Computed values

- Ti₂VO₅ (C2/c, No. 15), gap: HSE06, wavelength: 193, period: 100, width: 30, height: 200: r2SCAN+U with the gap of HSE06, with independent particles film n at 193 nm 2.19, extinction coefficient k of the film at 193 nm 1.17
- Sc₂SiI₂ (R3̄m, No. 166), gap: own, wavelength: 193, period: 100, width: 30, height: 150: r2SCAN, with independent particles film n at 193 nm 1.79, extinction coefficient k of the film at 193 nm 0.99
- CsCl-type MgRh (Pm3̄m, No. 221), gap: HSE06, wavelength: 193, period: 100, width: 30, height: 150: PBEsol, with independent particles film n at 193 nm 1.04, extinction coefficient k of the film at 193 nm 1.21
- cubic CdF₂, gap: G0W0, wavelength: 193, period: 100, width: 30, height: 150: r2SCAN with the gap of G₀W₀@r2SCAN, with independent particles film n at 193 nm 1.67, extinction coefficient k of the film at 193 nm 0.00
- Pr₄SnBi₂ (I4̄2d, No. 122), gap: HSE06, wavelength: 193, period: 100, width: 30, height: 150: r2SCAN+rVV10, with independent particles film n at 193 nm 1.07, extinction coefficient k of the film at 193 nm 2.31
- orthorhombic BaCu₂S₂, gap: HSE06, wavelength: 193, period: 100, width: 30, height: 100: r2SCAN with the gap of HSE06, with independent particles film n at 193 nm 2.22, extinction coefficient k of the film at 193 nm 1.19
- Ti6VO12 (R-3), gap: HSE06, wavelength: 193, period: 80, width: 24, height: 150: r2SCAN, with independent particles film n at 193 nm 2.61, extinction coefficient k of the film at 193 nm 1.44
- GdZnSi₃ (Cmmm, No. 65), gap: HSE06, wavelength: 193, period: 100, width: 30, height: 150: r2SCAN+rVV10, with independent particles film n at 193 nm 1.01, extinction coefficient k of the film at 193 nm 2.42
- ZrAuGa (P6̄m2, No. 187), gap: HSE06, wavelength: 193, period: 100, width: 30, height: 150: PBEsol, with independent particles film n at 193 nm 1.47, extinction coefficient k of the film at 193 nm 2.58
- orthorhombic CrVO₄ (Cmcm, No. 63), gap: HSE06, wavelength: 193, period: 100, width: 30, height: 300: r2SCAN+U with the gap of HSE06, with independent particles film n at 193 nm 2.52, extinction coefficient k of the film at 193 nm 1.44
- GaSnSb (I4mm, No. 107), gap: HSE06, wavelength: 193, period: 100, width: 30, height: 300: r2SCAN+rVV10, with independent particles film n at 193 nm 0.43, extinction coefficient k of the film at 193 nm 2.24
- Sc₄O (Cmm2, No. 35), gap: HSE06, wavelength: 193, period: 100, width: 30, height: 150: r2SCAN, with independent particles film n at 193 nm 1.56, extinction coefficient k of the film at 193 nm 1.42
- wolframite-type NiWO₄, gap: G0W0, wavelength: 193, period: 100, width: 30, height: 150: r2SCAN+U with the gap of VASP's G₀W₀@r2SCAN, with independent particles film n at 193 nm 1.88, extinction coefficient k of the film at 193 nm 1.33
- Fe₈Co₃ (C2/m, No. 12), gap: HSE06, wavelength: 193, period: 100, width: 30, height: 150: r2SCAN, with independent particles film n at 193 nm 0.86, extinction coefficient k of the film at 193 nm 1.59
- YIn2Sn (P4/mmm), gap: HSE06, wavelength: 193, period: 100, width: 30, height: 150: PBEsol, with independent particles film n at 193 nm 0.56, extinction coefficient k of the film at 193 nm 2.22
- TlScS₂ (P6₃/mmc, No. 194), gap: own, wavelength: 193, period: 100, width: 30, height: 150: r2SCAN, with independent particles film n at 193 nm 1.27, extinction coefficient k of the film at 193 nm 2.08
- Ti₂SiAsTe₂ (P4̄m2, No. 115), gap: HSE06, wavelength: 193, period: 100, width: 30, height: 150: r2SCAN+rVV10, with independent particles film n at 193 nm 1.57, extinction coefficient k of the film at 193 nm 2.07
- Ba₂NiGa (R3m, No. 160), gap: HSE06, wavelength: 193, period: 100, width: 30, height: 150: PBEsol, with independent particles film n at 193 nm 1.11, extinction coefficient k of the film at 193 nm 1.28
- Ba₂HfTiO₆ (Fm3̄m, No. 225), gap: G0W0, wavelength: 193, period: 100, width: 30, height: 150: r2SCAN with the gap of G₀W₀@r2SCAN, with independent particles film n at 193 nm 1.81, extinction coefficient k of the film at 193 nm 0.73